diamond cubic elemental silicon, Cl–C complex (Clᵢ–C_Si), total magnetic moment 1 μB for q = 0 and 0 μB for q = -1, metastable configuration at q = -1 by r2SCAN meta-GGA (remark: one charge would lose its carrier to a band; such values missed their lab check) -> E(q = 0, Req of q = -1) − E(q = 0, Req of q = 0) 0.08 eV, Huang–Rhys factor in charge state 0, starting from the geometry of charge state -1 3.2, effective mode energy in charge state 0, one-dimensional 0/-1 configuration coordinate 26 meV, E(q = -1, Req of q = 0) − E(q = -1, Req of q = -1) 0.04 eV, Huang–Rhys factor in charge state -1, starting from the geometry of charge state 0 1.8, effective mode energy in charge state -1, one-dimensional 0/-1 configuration coordinate 23 meV
4H-carborundum, O–Si complex (Oᵢ–Si_C), quasi-cubic C site, spin moment 1 μB in charge state +1 and 0 μB in charge state 0 by HISS (remark: one charge is never the lowest (negative U); such values missed their lab check) -> E(q = +1, Req of q = 0) − E(q = +1, Req of q = +1) 0.76 eV, Huang–Rhys factor in charge state +1, starting from the geometry of charge state 0 20, effective mode energy in charge state +1, one-dimensional +1/0 configuration coordinate 35 meV, E(q = 0, Req of q = +1) − E(q = 0, Req of q = 0) 0.97 eV, Huang–Rhys factor in charge state 0, starting from the geometry of charge state +1 20, effective mode energy in charge state 0, one-dimensional +1/0 configuration coordinate 45 meV